Formula	Symmetry	System	Method	Remark	Electron affinity [eV]	observed
LaYGeI₂	R3m	2D slab, 2 layers	PBE+D3(BJ)	doubtful	4.71	-
Pb5S3Se2	Immm	(010) surface, 6.1 Å film	PW91	-	2.93	-
thenardite (Na₂SO₄)	Fddd	(001) surface, 15.4 Å film	DFT-PBE	-	2.06	-
InGaSSe	R3m	sheet, 1 layer	PBE+D3(BJ)	-	4.51	-
WMoO4	Cm	sheet, 2 layers	HSE06@PBE	-	4.98	-
Janus SnSSe	-	2D slab, 1 layer	PBEsol+D3(BJ)	doubtful	5.29	-
monoclinic InGaO₃	-	(100) surface, 6.3 Å film	DFT-PBEsol	-	4.85	-
PbO	P4/nmm	2D slab, 4 layers	DFT (LDA)	-	3.29	-
ordered InP₀.₅As₀.₅	R3m	(11-20) surface, 6.3 Å film	DFT-PBEsol	-	4.61	-
Cd₃S₂Se	P3m1	(11-20) surface, 4.3 Å film	DFT (LDA)	-	4.23	-
vacancy-ordered double perovskite Cs₂SnCl₆	-	(110) surface, 11.0 Å film	DFT-PBEsol	-	4.46	-
RbO	Immm	(100) surface, 12.5 Å film	DFT-PBE	-	1.04	-
beta-Si₃N₄	-	(0001) surface, 7.3 Å film	DFT-PBE	-	3.82	Si3N4 (amorphous): electron affinity 2.1 eV
ordered BiSbSe₁.₅Te₁.₅	Cm	(010) surface, 8.4 Å film	PBE+D3	-	4.07	-
theta-Al₂O₃	C2/m	(100) surface, 17.4 Å film	RPBE	-	2.42	Al2O3 (phase not stated): electron affinity 1.35 eV
ScAlO₃	C2/m	(001) surface, 12.8 Å film	RPBE	-	1.96	-
gamma-GaSe	R3m	2D slab, 3 layers	LDA+SOC	-	4.32	GaSe (phase not stated): electron affinity 3.35 eV
Sc₂AlN₃	I4/mmm	(001) surface, 19.6 Å film	DFT-PBE	-	2.95	-
ordered Si₀.₅Ge₀.₅	Pmma	(001) surface, 16.6 Å film, hydrogen-capped	DFT-PBEsol	-	3.86	-
ZrGe₂SiO₈	Cmmm	(010) surface, 9.6 Å film	HSE06@PBE	-	4.38	-
α-PbO2-type TiO₂	-	(010) surface, 8.2 Å film	DFT-PBEsol	-	4.52	TiO2 (phase not stated): electron affinity 4.2 eV (approximate, solar cell photoanode)
ZrO₂	-	(010) thin film, about 8 Å thick, with Sn for the outermost Zr	DFT (LDA)	-	4.43	-
LiNbO₃	C2/c	(001) surface, 9.8 Å film	DFT-PBEsol	-	3.50	LiNbO3 (R3c): electron affinity 1.5 eV
InGaNAs	P3m1	(11-20) surface, 7.5 Å film	RPBE+D3	-	4.31	-